low-density a-InGaZnO₄ (ρ = 5.24 g/cm³), O atom (bonded to 2 In and 1 Ga at 1.83 to 2.11 Å), defect-free, melt-quenched sample 8; r²SCAN with semicore states (remark: such values missed their lab check; a learned potential made the glass); ¹⁷O C_Q 4.79 MHz